compound	symmetry	case	method	remark	result
Nb2Pd3Pt3	C222	-	r²SCAN	-	density 14.63 g/cm³; mean distance to the nearest neighbour 2.759 Å; lattice constant a 5.526 Å; lattice constant b 8.104 Å; lattice constant c 5.525 Å; mean distance from Pd to its 12 nearest neighbours 2.797 Å
potassium aluminate	C2	-	GGA-PBEsol	-	static dielectric constant 6
Sn3C2Ge	Imm2	-	MS1	-	calculated band gap 0.0 eV
Na2YSbTe4	P2/m	-	GGA-PBEsol	-	volume 31 Å³/atom
MgCdTe2	Pm	-	r²SCAN	-	mean electronic relative permittivity 5.809; long-wavelength refractive index (mean over directions) 2.410
In2Ga2AlP5	Imm2	-	GGA-PBEsol	-	hole mass (harmonic mean over directions) 0.393 m_e; shear modulus (Hill average) 41.75 GPa; Young's modulus (Hill average) 106.0 GPa; Poisson's ratio (Hill average) 0.270; Vickers hardness (empirical estimate) 6.304 GPa
Zr2InS4	P2/m	-	SG4	-	density of states within about 0.2 eV of the Fermi level 0.318 states/eV per atom
SrAuSb	P-6m2	+1.6% uniaxial strain along [11-20], other dimensions held	GGA-PBEsol	without LO-TO splitting	highest zone-center phonon frequency 151 cm-1